We ran r2SCAN on A15 Nb3Al (Pm-3n) and found that its average DOS within approximately ±0.4 eV of the Fermi level is 1.204 states/eV per atom. When ordered PtS0.5Se1.5 (Pm, no. 6) is calculated with vdW-DF2, the average DOS within approximately ±0.4 eV of the Fermi level is 0.171 states/eV per atom. When Lu_Ti in gamma AlTi (substitution level 1/16) is calculated with HSE06, the average DOS within approximately ±0.4 eV of the Fermi level is 0.586 states/eV per atom. When GaSc3Zn2 (P4/mmm, no. 123) is calculated with PBEsol, the average DOS within approximately ±0.4 eV of the Fermi level is 0.728 states/eV per atom.